## C16H16N2Te4 (#2)
HSE06+D3(BJ) results
remark: doubtful
m_h* (harmonic average over directions): 1.609 m_e

## Ba6NiZn (P-31c)
PBEsol results
near-Fermi-level density of states (DOS, window half-width ≈ 0.4 eV): 1.152 states/eV per atom
G_VRH: 6.70 GPa
Young's modulus (Voigt–Reuss–Hill average): 16.92 GPa
C11: 21.44 GPa
C12: 7.38 GPa
C13: 6.49 GPa